First-principles data

PET-OMAD-S (machine-learned potential) gives Y5PdIn4 in P4/mmm an elastic constant C44 of 41.86 GPa, a Poisson's ratio (Hill average) of 0.320, a longitudinal speed of sound in a polycrystal of 3.770 km/s, a transverse speed of sound in a polycrystal of 1.940 km/s and an elastic Debye temperature of 222.7 K.

r2SCAN gives F substituting for O in ilmenite CdSnO3 in R-3 (1 in 24) a lattice constant a of 5.507 Å, a lattice constant c of 15.09 Å, a mean distance from the doped site to its 3 nearest neighbours of 2.282 Å and a change in volume per atom of 1.537 %.

MACE-MPA-0 (machine-learned potential) gives the (100) surface of BaBiLa in I4/mmm (7.4 Å film) a surface energy of 0.49 J/m2.

r2SCAN predicts that a neutral vacancy on the C sublattice (V<sub>C</sub>) (site 1 of 2) in C<sub>3</sub>N<sub>4</sub>Zr<sub>8</sub> in C2/m (30-atom cell, from the pure elements) has a formation energy of 2.23 eV.

r2SCAN predicts that Ga replacing Al (Ga<sub>Al</sub>) in hexagonal cesium tetrafluoroaluminate (1 in 6) has a substitution energy of 3.82 eV.

PBEsol gives the (010) surface of Y4CuIn in P21/m (3.5 Å film) a surface energy of 1.20 J/m2.

DD-RSH-CAM predicts that Ga<sub>3</sub>In<sub>2</sub>N<sub>6</sub>Sc in P3m1 has a calculated widest gap near the Fermi level of 1.855 eV and a calculated gap between filled and empty levels of 1.855 eV.

HSE06 gives Cu<sub>3</sub>NbO<sub>8</sub>Ta in P1 (remark: not the ground state) a shear modulus (Hill average) of 58.15 GPa, a Young's modulus (Hill average) of 149.7 GPa, a largest spin moment on one atom of 0.763 μB, an energy of mixing from Cu3Nb2O8 and Cu3Ta2O8 in the P-1 structure of 0.405 meV/atom, a Poisson's ratio (Hill average) of 0.287 and a longitudinal speed of sound in a polycrystal of 5.471 km/s.

BEEF-vdW predicts that Ga replacing Zn (Ga<sub>Zn</sub>) in Ca<sub>2</sub>SrZn<sub>2</sub> in P4/mbm (1 in 12) (remark: doubtful: it includes the strain energy of another functional's geometry) has a substitution energy of -0.27 eV.

vdW-DF predicts that a (110)-oriented slab of IrMo (about 10 Å thick ({100} on the underlying cubic axes), with Cu for the outermost Ir) has a calculated band gap of 0.00 eV.

r2SCAN predicts that the (100) surface of NbVN2 in Imm2 (5.7 Å film) (remark: doubtful: it includes the strain energy of another functional's geometry) has a surface energy of 2.96 J/m2.

optB88-vdW gives the (11-20) surface of La<sub>2</sub>PPt<sub>2</sub>Sb in P3m1 (6.6 Å film) an ionization potential of 3.98 eV.

HSE12s gives the (100) surface of BeP2 in P21/c (7.9 Å film) a calculated band gap of 1.79 eV.

PET-OMat-S (machine-learned potential) gives the (11-20) surface of ScCuIn in P63/mmc (9.0 Å film) a surface energy of 1.27 J/m2.

r2SCAN predicts that Sb substituting for S (next to 1 S) in BaPd2S4 in P21/m (1 in 16) has a lattice constant a of 6.868 Å, a lattice constant b of 6.885 Å, a lattice constant c of 7.166 Å, a mean distance from the doped site to its nearest neighbour of 2.455 Å and a change in volume per atom of 1.864 %.

rSCAN predicts that Ga replacing Sn (Ga<sub>Sn</sub>) (6-fold site) in CaO<sub>4</sub>Sn<sub>2</sub> in Imma (1 in 8) (remark: doubtful: it includes the strain energy of another functional's geometry) has a substitution energy of 0.17 eV.